With MACE-MPA-0+D3(BJ) (machine-learned potential), we obtain for TeSe3O8 in Pm (remark: doubtful: the cell and its end members may not have kept one structure) an enthalpy of mixing ΔH_mix from the Pmc21 end members SeO2 and TeO2 of 1.300 meV per atom.